DFT results

Tetrakis(tert-butoxo)hafnium adsorbed on a full inhibitor layer of bis(dimethylamino)dimethylsilane (bound by SiMe2(NMe2)2 → SiC4H12N* + C2H6N*; 1.3 per nm²), less one molecule per cell, on bare W(110) (1.48 nm² cell) was studied in r2SCAN+rVV10 (remark: crowded by its periodic images), where its shortest adsorbate–surface C–W distance (C of the adsorbate, W of the surface) equals 2.62 angstrom, its shortest adsorbate–surface Hf–W distance (Hf of the adsorbate, W of the surface) equals 3.29 angstrom, its shortest adsorbate–surface O–W distance (O of the adsorbate, W of the surface) equals 2.03 angstrom, its vertical distance of the precursor's Hf above the undisturbed layer's highest heavy atom equals -0.4 angstrom and its net Bader charge of the adsorbed molecule equals -0.29 e.